r2SCAN+rVV10 run on Bi5Pd2 [C2/c, monoclinic] finished: calculated band gap with spin-orbit coupling = 0.00 eV
DFT-r2SCAN run on BiPd3Se [Imma, orthorhombic] finished: calculated band gap with spin-orbit coupling = 0.00 eV